Computed values

rhombohedral Co4Ga2NiRu (R-3m) by PET-OMat-S (machine-learned potential) -> bulk modulus 186 GPa
orthorhombic Al6ErY2Zn6 (Fmmm) by PET-OMat-S (machine-learned potential) -> bulk modulus 81 GPa